Relaxed structures from a DFT study of a neutral Pb atom on Si's site in clean Si(001)-2×1, strained by −3.0% in its plane

They can include metastable forms and reference structures, such as a clean host or a free molecule. Learned potentials proposed many of the starting structures, and made any amorphous part.

A slab (H32PbSi223), relaxed in r2SCAN+rVV10 with the first 64 atoms held:
256
Lattice="14.9135 0 0 0 14.9135 0 0 0 32.5" pbc="T T F"
H 1.111 1.864 6
H 2.618 1.864 6
H 4.839 1.864 6
H 6.346 1.864 6
H 8.568 1.864 6
H 10.074 1.864 6
H 12.296 1.864 6
H 13.803 1.864 6
H 1.111 5.593 6
H 2.618 5.593 6
H 4.839 5.593 6
H 6.346 5.593 6
H 8.568 5.593 6
H 10.074 5.593 6
H 12.296 5.593 6
H 13.803 5.593 6
H 1.111 9.321 6
H 2.618 9.321 6
H 4.839 9.321 6
H 6.346 9.321 6
H 8.568 9.321 6
H 10.074 9.321 6
H 12.296 9.321 6
H 13.803 9.321 6
H 1.111 13.049 6
H 2.618 13.049 6
H 4.839 13.049 6
H 6.346 13.049 6
H 8.568 13.049 6
H 10.074 13.049 6
H 12.296 13.049 6
H 13.803 13.049 6
Si 0 1.864 6.993
Si 3.728 1.864 6.993
Si 7.457 1.864 6.993
Si 11.185 1.864 6.993
Si 0 5.593 6.993
Si 3.728 5.593 6.993
Si 7.457 5.593 6.993
Si 11.185 5.593 6.993
Si 0 9.321 6.993
Si 3.728 9.321 6.993
Si 7.457 9.321 6.993
Si 11.185 9.321 6.993
Si 0 13.049 6.993
Si 3.728 13.049 6.993
Si 7.457 13.049 6.993
Si 11.185 13.049 6.993
Si 0 0 8.38
Si 3.728 0 8.38
Si 7.457 0 8.38
Si 11.185 0 8.38
Si 0 3.728 8.38
Si 3.728 3.728 8.38
Si 7.457 3.728 8.38
Si 11.185 3.728 8.38
Si 0 7.457 8.38
Si 3.728 7.457 8.38
Si 7.457 7.457 8.38
Si 11.185 7.457 8.38
Si 0 11.185 8.38
Si 3.728 11.185 8.38
Si 7.457 11.185 8.38
Si 11.185 11.185 8.38
Si 1.864 0 9.765
Si 5.593 0 9.772
Si 9.321 0 9.765
Si 13.049 0 9.772
Si 1.864 3.728 9.765
Si 5.593 3.729 9.771
Si 9.321 3.728 9.764
Si 13.049 3.729 9.771
Si 1.864 7.457 9.764
Si 5.593 7.457 9.771
Si 9.321 7.457 9.764
Si 13.049 7.457 9.771
Si 1.864 11.185 9.765
Si 5.593 11.185 9.771
Si 9.321 11.185 9.764
Si 13.049 11.185 9.771
Si 9.321 1.865 11.15
Si 1.865 5.593 11.149
Si 9.321 5.593 11.149
Si 1.865 9.321 11.15
Si 9.321 9.321 11.149
Si 9.321 13.049 11.149
Si 1.865 1.864 11.151
Si 5.593 1.865 11.162
Si 13.049 1.865 11.163
Si 5.593 5.593 11.163
Si 13.048 5.593 11.163
Si 5.593 9.321 11.163
Si 13.048 9.321 11.163
Si 1.865 13.049 11.151
Si 5.593 13.049 11.163
Si 13.048 13.049 11.163
Si 0.007 1.866 12.545
Si 3.723 1.865 12.546
Si 7.465 1.865 12.545
Si 11.177 1.865 12.546
Si 0.007 5.593 12.544
Si 3.721 5.594 12.545
Si 7.465 5.593 12.545
Si 11.176 5.594 12.545
Si 0.007 9.32 12.544
Si 3.721 9.321 12.545
Si 7.465 9.32 12.545
Si 11.177 9.321 12.545
Si 0.007 13.047 12.545
Si 3.722 13.05 12.546
Si 7.465 13.048 12.546
Si 11.177 13.049 12.546
Si 0.006 -0.001 13.93
Si 3.717 0.001 13.936
Si 7.466 0 13.933
Si 11.166 0.001 13.934
Si 0.016 3.731 13.935
Si 3.72 3.73 13.934
Si 7.475 3.729 13.936
Si 11.175 3.73 13.935
Si 0.008 7.456 13.933
Si 3.712 7.457 13.936
Si 7.466 7.456 13.935
Si 11.166 7.457 13.936
Si 0.016 11.182 13.935
Si 3.72 11.185 13.934
Si 7.475 11.183 13.936
Si 11.175 11.184 13.935
Si 1.858 0 15.34
Si 5.594 0 15.303
Si 9.314 0 15.349
Si 13.043 0 15.297
Si 1.87 3.731 15.348
Si 5.598 3.731 15.299
Si 13.052 3.732 15.299
Si 1.858 7.457 15.347
Si 5.59 7.457 15.301
Si 13.044 7.457 15.298
Si 1.87 11.182 15.348
Si 5.598 11.183 15.299
Si 13.052 11.181 15.299
Si 9.326 3.731 15.352
Si 9.314 7.457 15.353
Si 9.326 11.183 15.352
Si 1.863 1.862 16.739
Si 5.599 1.868 16.681
Si 9.32 1.865 16.748
Si 13.049 1.866 16.675
Si 1.865 5.596 16.749
Si 5.595 5.594 16.682
Si 13.045 5.596 16.681
Si 1.865 9.318 16.749
Si 5.595 9.32 16.682
Si 13.045 9.318 16.681
Si 5.599 13.046 16.68
Si 9.32 13.049 16.748
Si 13.049 13.047 16.674
Si 1.863 13.051 16.739
Si 9.319 5.594 16.754
Si 9.319 9.319 16.754
Si 3.761 1.86 18.092
Si 7.426 1.874 18.111
Si 11.22 1.864 18.099
Si 14.879 1.864 18.095
Si 3.765 5.599 18.104
Si 7.42 5.592 18.111
Si 11.218 5.6 18.11
Si 14.876 5.592 18.1
Si 3.765 9.315 18.105
Si 7.421 9.322 18.112
Si 11.218 9.312 18.111
Si 14.876 9.322 18.101
Si 7.426 13.04 18.11
Si 11.221 13.048 18.099
Si 3.761 13.053 18.091
Si 14.879 13.05 18.095
Si 3.803 0 19.485
Si 7.422 0 19.485
Si 11.27 -0.001 19.487
Si 14.879 0 19.483
Si 3.758 3.724 19.476
Si 7.388 3.736 19.514
Si 11.219 3.729 19.488
Si 14.838 3.725 19.487
Si 3.813 7.456 19.507
Si 7.422 7.457 19.501
Si 11.251 7.456 19.518
Si 14.874 7.457 19.487
Si 3.758 11.19 19.476
Si 7.389 11.178 19.514
Si 11.219 11.183 19.487
Si 14.838 11.189 19.487
Si 1.886 0.001 20.765
Si 9.348 -0.001 20.757
Si 1.843 3.729 20.766
Si 9.314 3.743 20.795
Si 1.882 7.458 20.769
Si 9.329 7.455 20.805
Si 1.843 11.187 20.766
Si 9.315 11.168 20.795
Si 5.617 0 20.973
Si 13.082 0 20.981
Si 5.549 3.722 20.977
Si 13.024 3.72 20.973
Si 5.63 7.457 21.006
Si 13.079 7.457 20.992
Si 5.55 11.192 20.977
Si 13.024 11.193 20.973
Si 1.863 1.865 22.134
Si 9.328 1.857 22.13
Si 1.857 5.593 22.136
Si 1.857 9.323 22.135
Si 1.862 13.051 22.136
Si 9.329 13.053 22.13
Si 9.32 5.599 22.192
Si 9.32 9.312 22.191
Si 5.583 1.857 22.402
Si 13.049 1.863 22.406
Si 5.572 5.575 22.414
Si 13.048 5.577 22.399
Si 5.573 9.339 22.413
Si 13.048 9.336 22.398
Si 5.583 13.057 22.402
Si 13.049 13.05 22.407
Si 3.631 1.746 23.699
Si 11.094 1.749 23.696
Si 7.548 1.941 23.673
Si 0.091 1.979 23.695
Si 7.519 5.329 23.679
Si 0.085 5.468 23.696
Si 3.621 5.71 23.701
Si 11.128 5.722 23.737
Si 3.621 9.207 23.701
Si 11.127 9.194 23.736
Si 0.086 9.441 23.694
Si 7.52 9.583 23.679
Si 0.09 12.929 23.696
Si 7.548 12.971 23.672
Si 3.631 13.171 23.7
Si 11.094 13.167 23.697
Si 8.475 -0.001 24.418
Si 2.722 3.726 24.444
Si 10.186 3.732 24.441
Si 0.979 7.454 24.442
Si 2.723 11.191 24.444
Si 10.186 11.185 24.441
Si 0.993 14.911 24.442
Pb 8.434 7.456 24.882
Si 3.191 0.002 25.237
Si 10.664 0.002 25.242
Si 7.983 3.641 25.228
Si 0.524 3.724 25.235
Si 3.181 7.458 25.235
Si 0.524 11.184 25.235
Si 7.983 11.272 25.229
Si 11.094 7.459 25.361

A slab (H32PbSi223), relaxed in r2SCAN+rVV10 with the first 64 atoms held:
256
Lattice="14.9135 0 0 0 14.9135 0 0 0 32.5" pbc="T T F"
H 1.111 1.864 6
H 2.618 1.864 6
H 4.839 1.864 6
H 6.346 1.864 6
H 8.568 1.864 6
H 10.074 1.864 6
H 12.296 1.864 6
H 13.803 1.864 6
H 1.111 5.593 6
H 2.618 5.593 6
H 4.839 5.593 6
H 6.346 5.593 6
H 8.568 5.593 6
H 10.074 5.593 6
H 12.296 5.593 6
H 13.803 5.593 6
H 1.111 9.321 6
H 2.618 9.321 6
H 4.839 9.321 6
H 6.346 9.321 6
H 8.568 9.321 6
H 10.074 9.321 6
H 12.296 9.321 6
H 13.803 9.321 6
H 1.111 13.049 6
H 2.618 13.049 6
H 4.839 13.049 6
H 6.346 13.049 6
H 8.568 13.049 6
H 10.074 13.049 6
H 12.296 13.049 6
H 13.803 13.049 6
Si 0 1.864 6.993
Si 3.728 1.864 6.993
Si 7.457 1.864 6.993
Si 11.185 1.864 6.993
Si 0 5.593 6.993
Si 3.728 5.593 6.993
Si 7.457 5.593 6.993
Si 11.185 5.593 6.993
Si 0 9.321 6.993
Si 3.728 9.321 6.993
Si 7.457 9.321 6.993
Si 11.185 9.321 6.993
Si 0 13.049 6.993
Si 3.728 13.049 6.993
Si 7.457 13.049 6.993
Si 11.185 13.049 6.993
Si 0 0 8.38
Si 3.728 0 8.38
Si 7.457 0 8.38
Si 11.185 0 8.38
Si 0 3.728 8.38
Si 3.728 3.728 8.38
Si 7.457 3.728 8.38
Si 11.185 3.728 8.38
Si 0 7.457 8.38
Si 3.728 7.457 8.38
Si 7.457 7.457 8.38
Si 11.185 7.457 8.38
Si 0 11.185 8.38
Si 3.728 11.185 8.38
Si 7.457 11.185 8.38
Si 11.185 11.185 8.38
Si 1.864 0 9.764
Si 5.593 0 9.771
Si 9.321 0 9.764
Si 13.049 0 9.771
Si 1.864 3.728 9.765
Si 5.593 3.729 9.771
Si 9.321 3.729 9.764
Si 13.049 3.729 9.771
Si 1.864 7.457 9.765
Si 5.593 7.457 9.771
Si 9.321 7.457 9.764
Si 13.049 7.457 9.771
Si 1.864 11.186 9.765
Si 5.593 11.185 9.771
Si 9.321 11.185 9.764
Si 13.049 11.185 9.771
Si 9.321 1.864 11.149
Si 9.321 5.593 11.15
Si 9.321 9.321 11.149
Si 9.321 13.05 11.149
Si 1.864 1.863 11.151
Si 5.593 1.864 11.162
Si 13.048 1.864 11.162
Si 1.864 5.593 11.151
Si 5.593 5.593 11.163
Si 13.049 5.593 11.163
Si 1.864 9.321 11.15
Si 5.593 9.321 11.163
Si 13.049 9.321 11.163
Si 5.593 13.049 11.162
Si 13.048 13.049 11.162
Si 1.864 13.05 11.151
Si 0.006 1.863 12.544
Si 3.723 1.864 12.545
Si 7.465 1.864 12.545
Si 11.176 1.865 12.545
Si 0.007 5.592 12.545
Si 3.722 5.593 12.546
Si 7.465 5.593 12.546
Si 11.177 5.593 12.546
Si 0.007 9.32 12.545
Si 3.722 9.321 12.545
Si 7.465 9.32 12.546
Si 11.177 9.321 12.545
Si 0.005 13.05 12.544
Si 7.465 13.049 12.545
Si 11.177 13.05 12.545
Si 3.723 13.05 12.545
Si 0.009 0 13.935
Si 3.724 0.001 13.936
Si 7.474 0 13.935
Si 11.174 0.001 13.934
Si 0.008 3.727 13.933
Si 3.712 3.728 13.934
Si 7.466 3.728 13.934
Si 11.166 3.728 13.935
Si 0.017 7.456 13.935
Si 3.723 7.457 13.935
Si 7.476 7.456 13.936
Si 11.176 7.457 13.935
Si 0.008 11.186 13.933
Si 3.713 11.186 13.934
Si 7.466 11.185 13.934
Si 11.166 11.186 13.935
Si 1.867 0 15.339
Si 5.603 0 15.304
Si 13.046 0 15.304
Si 1.859 3.727 15.346
Si 5.589 3.728 15.298
Si 13.044 3.725 15.297
Si 1.871 7.457 15.347
Si 5.601 7.457 15.301
Si 13.053 7.457 15.299
Si 1.859 11.186 15.346
Si 5.589 11.185 15.298
Si 13.044 11.188 15.297
Si 9.325 0 15.351
Si 9.315 3.728 15.351
Si 9.327 7.457 15.352
Si 9.315 11.185 15.351
Si 1.861 1.86 16.74
Si 5.597 1.867 16.683
Si 13.039 1.866 16.684
Si 1.868 5.592 16.744
Si 5.598 5.591 16.68
Si 13.05 5.589 16.675
Si 1.868 9.322 16.744
Si 5.599 9.323 16.68
Si 13.05 9.324 16.676
Si 5.597 13.047 16.682
Si 13.039 13.047 16.683
Si 1.86 13.053 16.739
Si 9.319 1.864 16.751
Si 9.322 5.592 16.751
Si 9.323 9.321 16.751
Si 9.318 13.05 16.75
Si 3.759 1.861 18.093
Si 7.425 1.869 18.113
Si 11.21 1.87 18.115
Si 14.876 1.858 18.096
Si 3.767 5.589 18.099
Si 7.425 5.594 18.109
Si 11.224 5.585 18.102
Si 14.88 5.592 18.095
Si 3.767 9.324 18.099
Si 7.425 9.32 18.11
Si 11.224 9.327 18.103
Si 14.881 9.322 18.096
Si 7.425 13.045 18.112
Si 11.211 13.043 18.114
Si 3.758 13.053 18.093
Si 14.876 13.056 18.095
Si 3.754 0 19.485
Si 7.368 0 19.497
Si 11.207 -0.001 19.496
Si 14.826 0 19.494
Si 3.804 3.72 19.484
Si 7.435 3.735 19.506
Si 11.251 3.733 19.513
Si 14.882 3.724 19.478
Si 3.772 7.457 19.482
Si 7.385 7.457 19.502
Si 11.232 7.456 19.477
Si 14.843 7.457 19.484
Si 3.804 11.194 19.483
Si 7.435 11.18 19.506
Si 11.251 11.18 19.513
Si 14.882 11.191 19.478
Si 1.834 0.001 20.768
Si 1.886 3.727 20.763
Si 9.343 3.756 20.822
Si 1.85 7.458 20.761
Si 9.32 7.455 20.762
Si 1.886 11.19 20.763
Si 9.343 11.158 20.821
Si 9.283 14.911 20.777
Si 5.549 0 20.985
Si 13.01 -0.001 20.987
Si 5.616 3.717 20.973
Si 13.088 3.718 20.975
Si 5.563 7.457 20.987
Si 13.03 7.456 20.972
Si 5.615 11.198 20.972
Si 13.087 11.195 20.975
Si 1.858 1.866 22.136
Si 1.87 5.594 22.129
Si 1.869 9.323 22.128
Si 1.859 13.05 22.137
Si 9.305 1.862 22.155
Si 9.323 5.643 22.187
Si 9.323 9.269 22.183
Si 9.305 13.05 22.159
Si 5.588 1.861 22.412
Si 13.045 1.862 22.412
Si 5.586 5.576 22.391
Si 13.07 5.585 22.384
Si 5.585 9.339 22.389
Si 13.069 9.327 22.384
Si 13.044 13.05 22.413
Si 5.588 13.053 22.413
Si 0.088 1.745 23.701
Si 7.53 1.722 23.723
Si 3.629 1.981 23.697
Si 11.087 1.973 23.703
Si 3.64 5.468 23.692
Si 11.139 5.485 23.697
Si 0.1 5.709 23.687
Si 7.518 5.678 23.697
Si 0.1 9.202 23.686
Si 7.519 9.242 23.692
Si 3.638 9.444 23.689
Si 11.137 9.423 23.694
Si 3.63 12.93 23.699
Si 11.089 12.936 23.707
Si 0.088 13.166 23.701
Si 7.528 13.195 23.728
Si 2.728 -0.001 24.443
Si 0.993 3.727 24.441
Si 8.441 3.708 24.399
Si 2.744 7.455 24.43
Si 0.994 11.184 24.441
Si 8.442 11.21 24.399
Si 10.178 14.911 24.459
Si 10.357 7.454 24.563
Si 0.528 -0.001 25.236
Si 3.194 3.727 25.234
Si 10.635 3.733 25.21
Si 0.542 7.456 25.222
Si 3.194 11.182 25.234
Si 10.635 11.173 25.211
Si 7.98 0.004 25.272
Pb 7.87 7.462 25.765

A slab (H32PbSi223), relaxed in r2SCAN+rVV10 with the first 64 atoms held:
256
Lattice="14.9135 0 0 0 14.9135 0 0 0 32.5" pbc="T T F"
H 1.111 1.864 6
H 2.618 1.864 6
H 4.839 1.864 6
H 6.346 1.864 6
H 8.568 1.864 6
H 10.074 1.864 6
H 12.296 1.864 6
H 13.803 1.864 6
H 1.111 5.593 6
H 2.618 5.593 6
H 4.839 5.593 6
H 6.346 5.593 6
H 8.568 5.593 6
H 10.074 5.593 6
H 12.296 5.593 6
H 13.803 5.593 6
H 1.111 9.321 6
H 2.618 9.321 6
H 4.839 9.321 6
H 6.346 9.321 6
H 8.568 9.321 6
H 10.074 9.321 6
H 12.296 9.321 6
H 13.803 9.321 6
H 1.111 13.049 6
H 2.618 13.049 6
H 4.839 13.049 6
H 6.346 13.049 6
H 8.568 13.049 6
H 10.074 13.049 6
H 12.296 13.049 6
H 13.803 13.049 6
Si 0 1.864 6.993
Si 3.728 1.864 6.993
Si 7.457 1.864 6.993
Si 11.185 1.864 6.993
Si 0 5.593 6.993
Si 3.728 5.593 6.993
Si 7.457 5.593 6.993
Si 11.185 5.593 6.993
Si 0 9.321 6.993
Si 3.728 9.321 6.993
Si 7.457 9.321 6.993
Si 11.185 9.321 6.993
Si 0 13.049 6.993
Si 3.728 13.049 6.993
Si 7.457 13.049 6.993
Si 11.185 13.049 6.993
Si 0 0 8.38
Si 3.728 0 8.38
Si 7.457 0 8.38
Si 11.185 0 8.38
Si 0 3.728 8.38
Si 3.728 3.728 8.38
Si 7.457 3.728 8.38
Si 11.185 3.728 8.38
Si 0 7.457 8.38
Si 3.728 7.457 8.38
Si 7.457 7.457 8.38
Si 11.185 7.457 8.38
Si 0 11.185 8.38
Si 3.728 11.185 8.38
Si 7.457 11.185 8.38
Si 11.185 11.185 8.38
Si 5.593 0 9.771
Si 9.321 0 9.764
Si 13.049 0.001 9.771
Si 1.864 3.729 9.765
Si 5.593 3.729 9.771
Si 9.321 3.728 9.764
Si 13.049 3.729 9.772
Si 1.864 7.455 9.764
Si 5.593 7.457 9.771
Si 9.321 7.456 9.764
Si 13.049 7.457 9.771
Si 1.865 11.186 9.764
Si 5.593 11.186 9.771
Si 9.321 11.185 9.764
Si 13.049 11.185 9.771
Si 1.864 14.911 9.766
Si 1.865 1.864 11.148
Si 9.321 1.864 11.149
Si 9.32 5.593 11.149
Si 1.866 9.321 11.147
Si 9.321 9.321 11.148
Si 9.319 13.049 11.149
Si 5.594 1.865 11.162
Si 13.049 1.865 11.163
Si 1.863 5.592 11.152
Si 5.593 5.593 11.163
Si 13.049 5.594 11.163
Si 5.594 9.321 11.161
Si 13.048 9.321 11.162
Si 1.863 13.047 11.155
Si 5.593 13.05 11.163
Si 13.048 13.05 11.162
Si 0.009 1.864 12.544
Si 3.722 1.866 12.543
Si 7.466 1.864 12.545
Si 11.177 1.864 12.546
Si 0.006 5.593 12.548
Si 3.722 5.594 12.547
Si 7.464 5.593 12.546
Si 11.176 5.593 12.545
Si 0.009 9.321 12.541
Si 3.722 9.322 12.542
Si 7.466 9.321 12.544
Si 11.176 9.321 12.545
Si 0.003 13.046 12.549
Si 3.724 13.05 12.548
Si 7.464 13.049 12.547
Si 11.176 13.048 12.544
Si 0.019 0.001 13.934
Si 3.724 0.004 13.935
Si 7.476 0.001 13.935
Si 0.006 3.727 13.935
Si 3.713 3.729 13.934
Si 7.466 3.729 13.935
Si 11.166 3.729 13.935
Si 0.016 7.461 13.934
Si 3.721 7.461 13.934
Si 7.475 7.458 13.935
Si 11.174 7.457 13.935
Si 0.002 11.178 13.936
Si 3.716 11.183 13.935
Si 7.466 11.183 13.935
Si 11.165 11.184 13.935
Si 11.175 14.912 13.932
Si 1.873 0.005 15.347
Si 5.602 0.006 15.301
Si 1.859 3.733 15.345
Si 5.589 3.729 15.299
Si 13.041 3.722 15.299
Si 1.87 7.466 15.347
Si 5.598 7.462 15.299
Si 13.052 7.457 15.297
Si 1.859 11.192 15.341
Si 5.592 11.181 15.303
Si 13.037 11.165 15.303
Si 13.054 14.907 15.294
Si 9.328 -0.001 15.351
Si 9.315 3.729 15.352
Si 9.325 7.457 15.353
Si 9.315 11.182 15.352
Si 1.864 1.87 16.744
Si 5.603 1.869 16.686
Si 13.037 1.854 16.677
Si 1.864 5.601 16.74
Si 5.591 5.597 16.674
Si 13.05 5.592 16.672
Si 1.857 9.334 16.743
Si 5.599 9.319 16.691
Si 13.019 9.305 16.699
Si 9.324 13.047 16.748
Si 13.065 13.037 16.666
Si 1.877 13.053 16.743
Si 5.597 13.05 16.675
Si 9.323 1.864 16.75
Si 9.319 5.593 16.752
Si 9.318 9.319 16.757
Si 3.765 1.882 18.097
Si 7.433 1.871 18.116
Si 11.214 1.853 18.114
Si 14.871 1.857 18.09
Si 3.762 5.614 18.096
Si 7.415 5.602 18.103
Si 11.225 5.585 18.098
Si 14.88 5.595 18.094
Si 7.429 9.316 18.124
Si 11.191 9.285 18.147
Si 14.866 9.324 18.093
Si 3.757 9.353 18.096
Si 11.238 13.024 18.082
Si 14.893 13.046 18.093
Si 3.774 13.063 18.105
Si 7.422 13.054 18.101
Si 3.776 0.021 19.487
Si 7.389 -0.001 19.499
Si 7.44 3.746 19.498
Si 11.27 3.731 19.493
Si 14.869 3.723 19.47
Si 3.803 3.751 19.482
Si 7.379 7.448 19.52
Si 11.161 7.403 19.543
Si 3.74 7.49 19.473
Si 14.814 7.462 19.478
Si 3.824 11.207 19.506
Si 7.43 11.195 19.496
Si 11.268 11.179 19.498
Si 14.89 11.184 19.485
Si 11.235 14.876 19.474
Si 14.85 14.907 19.481
Si 1.874 3.72 20.748
Si 1.854 0.009 20.765
Si 9.363 3.717 20.785
Si 1.817 7.479 20.755
Si 1.897 11.184 20.772
Si 9.349 11.156 20.777
Si 9.321 14.83 20.758
Si 9.246 7.311 20.878
Si 5.572 0.037 20.988
Si 13.084 3.731 20.984
Si 5.622 3.753 20.967
Si 13.007 7.448 20.977
Si 5.536 7.525 20.968
Si 5.642 11.221 21.006
Si 13.092 11.187 20.98
Si 13.036 14.897 20.964
Si 9.366 1.801 22.058
Si 1.884 1.871 22.143
Si 1.773 5.596 22.083
Si 9.338 9.263 22.1
Si 1.876 13.056 22.126
Si 1.876 9.324 22.156
Si 9.326 13 22.196
Si 9.263 5.452 22.343
Si 5.457 5.645 22.327
Si 13.079 1.846 22.377
Si 5.611 1.913 22.407
Si 13.029 5.597 22.414
Si 13.065 9.315 22.389
Si 5.609 9.361 22.44
Si 13.06 13.049 22.409
Si 5.615 13.1 22.426
Si 7.628 1.894 23.589
Si 11.12 1.943 23.635
Si 3.527 5.511 23.613
Si 11.103 9.401 23.649
Si 0.102 1.741 23.695
Si 3.66 2.035 23.709
Si 0.062 5.709 23.691
Si 0.09 9.201 23.708
Si 7.62 9.399 23.66
Si 3.652 9.482 23.733
Si 11.127 12.904 23.739
Si 3.642 12.979 23.687
Si 0.11 13.168 23.687
Si 11.131 5.435 23.782
Si 7.533 13.344 23.774
Si 2.747 0.051 24.441
Si 0.985 3.733 24.434
Si 8.6 3.849 24.376
Pb 7.115 5.932 24.383
Si 2.702 7.505 24.425
Si 0.998 11.184 24.444
Si 8.515 11.386 24.392
Si 10.208 14.898 24.429
Si 10.222 7.442 24.482
Si 0.549 0 25.231
Si 8.021 0.21 25.227
Si 3.189 3.798 25.215
Si 0.513 7.451 25.234
Si 10.687 11.135 25.238
Si 3.196 11.24 25.239
Si 10.76 3.635 25.272
Si 8.21 8.031 25.541
